Ga5Ta10GeC2 (space group No. 1) by DFT (r2SCAN) => formation energy per atom -0.3 eV atom⁻¹
GaKSb3As (space group No. 62) by r²SCAN+rVV10 => formation energy per atom -0.3 eV atom⁻¹
AsP (space group P3m1) by r²SCAN+D4 => formation energy per atom 0.1 eV atom⁻¹
TiSnO4 (titanium tin oxide) (space group No. 119) by hybrid DFT (HSE06) => formation energy per atom -2.4 eV atom⁻¹
Li6La4Se7 (lithium lanthanum selenide) (space group No. 166) by r²SCAN+rVV10 => formation energy per atom -1.8 eV atom⁻¹
RbTaO3 (space group Pm-3m) by DFT (r2SCAN) => formation energy per atom -2.8 eV atom⁻¹
Al2CTe (space group I-42d) by DFT (r2SCAN) => formation energy per atom -0.3 eV atom⁻¹
Ti3Al2Si2O13 (space group No. 149) by DFT (r2SCAN) => formation energy per atom -3.2 eV atom⁻¹
Zn4Zr3TiN8 (zinc zirconium titanium nitride) (space group No. 156) by DFT (PBEsol) => formation energy per atom -1.0 eV atom⁻¹
AlScCO (space group No. 164) by r²SCAN+rVV10 => formation energy per atom -1.9 eV atom⁻¹
HoCr6Ge4 (space group C2) by DFT (r2SCAN) => formation energy per atom -0.2 eV atom⁻¹
La3SnO (lanthanum tin oxide) (space group No. 221) by r²SCAN+rVV10 => formation energy per atom -1.7 eV atom⁻¹
KSnS2Cl (space group Pnma) by DFT (r2SCAN) => formation energy per atom -1.2 eV atom⁻¹
Pb2AgIO6 (space group No. 205) by r²SCAN+U => formation energy per atom -0.8 eV atom⁻¹
AcNiGe3 (actinium nickel germanide) (space group No. 107) by DFT (PBEsol) => formation energy per atom -0.7 eV atom⁻¹
CoNi6Zn (space group Fm-3m) by DFT (r2SCAN) => formation energy per atom -0.1 eV atom⁻¹
Rb2MoO4 (space group C2/m) by DFT (r2SCAN) => formation energy per atom -2.3 eV atom⁻¹ [experimental value: formation enthalpy = -1493.7 kJ/mol]
PtTiO4 (platinum titanium oxide) (space group No. 11) by DFT (r2SCAN) => formation energy per atom -1.9 eV atom⁻¹
Cs2NO3I (space group No. 62) by DFT (r2SCAN) => formation energy per atom -1.3 eV atom⁻¹
barium nickel trioxide (space group No. 201) by hybrid DFT (HSE06) => formation energy per atom -1.4 eV atom⁻¹
AgBSe2 (space group No. 33) by DFT (r2SCAN) => formation energy per atom -0.1 eV atom⁻¹
Cs2NiTe2 (cesium nickel telluride) (space group No. 55) by r²SCAN+rVV10 => formation energy per atom -0.9 eV atom⁻¹
CsSbO3 (space group No. 227) by DFT (r2SCAN) => formation energy per atom -1.6 eV atom⁻¹
Mg4Zr7N11 (magnesium zirconium nitride) (space group No. 12) by r²SCAN+rVV10 => formation energy per atom -1.8 eV atom⁻¹